Simulation summary

| Crystal | Space group | Case | Method | Surface formation energy [J/m2] |
|---|---|---|---|---|
| Cu1 Hf1 Si4 Zr1(0 0 1) | Cmcm | terminated by Cu1 Hf1 Si4 Zr1 over Cu1 Hf1 Si4 Zr1 | r²SCAN | 1.84 |
| F6 Ga1 Mo1(10-14) | R-3 | terminated by F over F and GaMoF2 | r²SCAN+U | 1.04 |
| Ga1 Hf3 N1(0 1 0) | Cmcm | terminated by half a plane of Ga over 2 Hf | r²SCAN | 2.23 |
| Ba1 Mg2 Pt1(0 1 0) | Cmcm | terminated by Ba over 2 Mg | r²SCAN | 0.53 |
| NiB | I41/amd | (110) surface, ending in NiB over NiB | r²SCAN | 1.61 |
| orthorhombic scandium molybdate(1 0 0) | - | terminated by O over O and MoO | r²SCAN | 0.39 |
| C20H24N2O14Rb2 | P-1 | (010) surface, ending in H over 2 H | r²SCAN+rVV10 | 0.20 |
| O2 Se1 Sm2(10-10) | P-3m1 | terminated by half a plane of Se over SmO | r²SCAN | 1.13 |
| Ba4P2O | I4/mmm | (101) surface, ending in half a plane of BaO over Ba | r²SCAN+rVV10 | 0.55 |
| C2 Mo1 U1(1 0 2) | Pnma | terminated by U over C, U and MoC2 | r²SCAN | 2.40 |
| low-temperature orthorhombic La2NiO4(0 0 1) | - | terminated by half a plane of O over O | r²SCAN+U | 1.08 |
| CoPt8 | I4/mmm | (110) surface, ending in 3 Pt over CoPt2 | r²SCAN | 1.99 |